Computed values

a Si dangling bond (backed by two Si and one Ge) with added SH near the interface of HfO2/SiO2 on Si0.75Ge0.25(001) strained to Si, 0.5 Å into the Si0.75Ge0.25 from interface 1, the upper (001) face of Si0.75Ge0.25 against SiO2 by r²SCAN (remark: one site in one model; the site was built around H, so may be tight; a lower structure may be missing; its depth differs with its charge; not checked against measurements) -> passivation reaction energy (negative if exothermic) exchanging atoms with orthorhombic S8 and H2 molecules (Fermi level at mid-gap of Si0.75Ge0.25) -1.84 eV, passivation reaction energy (negative if exothermic) from H$_{2}$S, releasing 1/2 H$_{2}$, Fermi level at mid-gap of Si$_{0.75}$Ge$_{0.25}$ -1.56 eV